A surface O atom (bonded to Si, and to C of the adsorbate; 0.3 Å below the adsorbate-free surface's top heavy atom) beside reacted CH2 (turned into CH3 (with H from the slab, on O)) on α-cristobalite SiO$_{2}$(101) surface with 4.9 single silanol groups per nm² (surface concentration Γ = 0.61 nm⁻²) was studied in r2SCAN on r2SCAN+rVV10 geometries (remark: other products may be lower), where its ground-state QTAIM charge of O equals -1.40 e and its Bader charge on O in the core-hole state, including the charge of the hole equals -0.78 e.